crystal; system; functional; remark; NQCC C_Q for ¹⁷O [MHz]
melt-quenched amorphous InGaZnO4 (quench rate 3 K/ps); O atom (bonded to 1 In and 2 Ga at 1.87 to 2.07 Å), non-defective cell, melt-quench realization 5; r²SCAN with semicore states; "such values missed their lab check; a learned potential made the glass"; 5.25